{"compound": "Ni2SeS5", "space_group": "P2_1", "method": "DFT (PBE)", "calculated least direct gap [eV]": 1.05}
{"compound": "BiHfTaS6", "space_group": "R3", "method": "hybrid DFT (HSE06)", "calculated least direct gap [eV]": 2.24}
{"compound": "ZrIBr2", "space_group": "C2/m", "method": "HSEsol", "calculated least direct gap [eV]": 1.37, "density [g/cm³]": 4.70, "energy above competing phases [meV/atom]": 34}
{"compound": "PdICl", "space_group": "R-3", "method": "hybrid DFT (HSE06)", "calculated least direct gap [eV]": 1.72}
{"compound": "K2Li3AuO4", "space_group": "C2/m", "method": "hybrid DFT (HSE06)", "calculated least direct gap [eV]": 4.06}
{"compound": "Sb2Te3", "space_group": "I-43d", "method": "hybrid DFT (HSE06)", "calculated least direct gap [eV]": 1.57}
{"compound": "RbTaS3", "space_group": "P6_3mc", "method": "hybrid DFT (HSE06)", "calculated least direct gap [eV]": 0.97}
{"compound": "Cs2Tl4SbF9", "space_group": "Cm", "method": "hybrid DFT (HSE06)", "calculated least direct gap [eV]": 4.10}